Simulation summary

With r2SCAN, we obtain for Mn2GaC MAX phase (P63/mmc) a formation energy per atom of -0.2 eV per atom.

Calculations on HgW4O12 (#229) with r2SCAN yield a formation energy per atom of -2.0 eV per atom.

With r2SCAN, we obtain for Mn2SeS (#187) a formation energy per atom of -1.0 eV per atom.

Calculations on U2OsGa3 (P63/mmc) with r2SCAN yield a formation energy per atom of -0.4 eV per atom.

With r2SCAN, we obtain for SrTeF6 (R-3) a formation energy per atom of -2.9 eV per atom.

With r²SCAN+U, we obtain for CuAuVO5 (Cmme) a formation energy per atom of -1.2 eV per atom.

Calculations on LaFeAlGe2 (P3m1) with r2SCAN yield a formation energy per atom of -0.4 eV per atom.

With r²SCAN+rVV10, we obtain for Zn4InP5 (Pca21) a formation energy per atom of -0.2 eV per atom.

With r2SCAN, we obtain for W2N3 (P63/mcm) a formation energy per atom of -0.6 eV per atom.

With r2SCAN, we obtain for Mn2WSi (Fm-3m) a formation energy per atom of -0.1 eV per atom.

With r2SCAN, we obtain for Ti4Mn (I4/m) a formation energy per atom of 0.0 eV per atom.

Calculations on CaMg3Nb5 (#8) with r2SCAN yield a formation energy per atom of 0.0 eV per atom.

Calculations on MgPdInSb3 (#160) with r²SCAN+rVV10 yield a formation energy per atom of -0.2 eV per atom.

With r²SCAN+rVV10, we obtain for SbSiTe4 (#147) a formation energy per atom of -0.1 eV per atom.

Calculations on HfSn3 (#65) with r2SCAN yield a formation energy per atom of -0.1 eV per atom.

With r²SCAN+rVV10, we obtain for CoTi2Te5 (P-3m1) a formation energy per atom of -0.6 eV per atom.

With r²SCAN+rVV10, we obtain for ZrAs2Se5 (#2) a formation energy per atom of -0.7 eV per atom.

With r²SCAN+rVV10, we obtain for NiMnS2 (#122) a formation energy per atom of -0.7 eV per atom.

With r2SCAN, we obtain for SrTh2H6 (#129) a formation energy per atom of -0.6 eV per atom.

With r2SCAN, we obtain for Hf3W3Tc3Zn (#99) a formation energy per atom of -0.3 eV per atom.

With r2SCAN, we obtain for Ag3InGeO5 (#38) a formation energy per atom of -1.1 eV per atom.

With r2SCAN, we obtain for MgBeMo2N4 (#156) a formation energy per atom of -0.8 eV per atom.

Calculations on ScZrFe3Ge (#186) with r2SCAN yield a formation energy per atom of -0.4 eV per atom.

With r2SCAN, we obtain for MnCuGe (#216) a formation energy per atom of -0.1 eV per atom.